- Cd2 Hf3 S8 (P4<sub>3</sub>32): r2SCAN+rVV10 net magnetic moment μ 0.00 μ_B/atom
- Ca1 O5 Ti2 (Pmmn): HSE06 net magnetic moment μ 0.00 μ_B/atom
- KTiW3Si8N16 (Amm2): r²SCAN net magnetic moment μ 0.00 μ_B/atom
- C1 Lu2 Sc1 Si1 (Cmcm): r²SCAN net magnetic moment μ 0.00 μ_B/atom
- Ag2 Ge1 S2 (C2/m): HSE06 net magnetic moment μ 0.00 μ_B/atom
- lithium pertechnetate (F-43m): HSEsol net magnetic moment μ 0.00 μ_B/atom
- As2 Si2 Ti5 (Cmce): r²SCAN net magnetic moment μ 0.00 μ_B/atom
- Al2 Bi2 O3 Sr3 (R32): r2SCANh net magnetic moment μ 0.00 μ_B/atom
- Br6 Na2 Pa1 (Pnnm): r2SCAN+rVV10 (remark: the magnetic order is undecided) net magnetic moment μ 0.11 μ_B/atom
- diiron arsenide (Amm2): r²SCAN net magnetic moment μ 0.00 μ_B/atom
- gadolinium sesquioxide (Cmce): r²SCAN net magnetic moment μ 0.00 μ_B/atom
- S1 Sc1 Zr2 (P4<sub>2</sub>/n): r²SCAN net magnetic moment μ 0.00 μ_B/atom
- K5Na24 (P-3m1): r²SCAN net magnetic moment μ 0.00 μ_B/atom
- Os2 Pr1 (Ama2): r2SCAN+rVV10 (remark: 4f moments left out) net magnetic moment μ 0.00 μ_B/atom [measured: Os2 Pr1 (P63/mmc): saturation moment per atom = 0.487 μB]
- In1 La1 Po1 (P4/nmm): PBEsol net magnetic moment μ 0.00 μ_B/atom
- As8 Ga6 Mg3 (P3m1): r²SCAN net magnetic moment μ 0.00 μ_B/atom
- Be2 Pd3 Y1 (P6/mmm): r²SCAN net magnetic moment μ 0.00 μ_B/atom
- Bi2 O4 Pb2 Se1 (I4/mmm): r2SCAN+rVV10 net magnetic moment μ 0.00 μ_B/atom
- In2 Pd9 Ta1 (P4/mmm): r²SCAN net magnetic moment μ 0.00 μ_B/atom
- Ba4 Bi2 Se1 (I-42d): r2SCAN+rVV10 net magnetic moment μ 0.00 μ_B/atom
- SnSe2 (Fd-3m): r2SCAN+rVV10 net magnetic moment μ 0.00 μ_B/atom
- La1 N6 Sc1 W2 (C2/c): HSE06 net magnetic moment μ 0.00 μ_B/atom
- Bi2 Cd1 Ir11 Ni1 Pt1 Sn12 (R3m): r²SCAN net magnetic moment μ 0.00 μ_B/atom
- Hf2 K1 N4 Ti1 (Pm): r²SCAN (remark: the magnetic order is undecided) net magnetic moment μ 0.00 μ_B/atom
- Cs2Hf2O5 (C2/m): r2SCAN+rVV10 net magnetic moment μ 0.00 μ_B/atom
- La3AgO6 (P2/m): r²SCAN net magnetic moment μ 0.00 μ_B/atom
- C6 Ta2 Ti3 V4 (C2/m): r²SCAN net magnetic moment μ 0.00 μ_B/atom
- Rb3SbTe3 (P213): r2SCAN+rVV10 net magnetic moment μ 0.00 μ_B/atom
- Sc3Sb2Se (Immm): r2SCAN+rVV10 net magnetic moment μ 0.00 μ_B/atom
- Al5 Cd6 Cu6 Ge1 S18 (P1): r2SCANh net magnetic moment μ 0.00 μ_B/atom
- O1 S1 Si1 (C2): r2SCAN+rVV10 net magnetic moment μ 0.00 μ_B/atom
- In1 N2 Nb1 (P6<sub>3</sub>/mmc): HSEsol net magnetic moment μ 0.00 μ_B/atom